Simulation summary

[r2SCAN+rVV10] P4mm PbTiO3(001) ferroelectric capacitor with RuO2-terminated SrRuO3(001) top and bottom electrodes in short circuit, 17 cation layers, PbO-terminated, -2% biaxial strain, cubic perovskite SrRuO3 strained to match the film, abrupt interfaces, single domain, layers numbered from the interface the polarization points away from (remark: not checked against measurements): PDOS of cation plane 13 at the Fermi level = 0.00021 per eV per cation, PDOS of cation plane 14 at the Fermi level = 0.011 per eV per cation, PDOS of cation plane 15 at the Fermi level = 0.0041 per eV per cation, PDOS of cation plane 16 at the Fermi level = 0.21 per eV per cation, PDOS of cation plane 17 at the Fermi level = 0.13 per eV per cation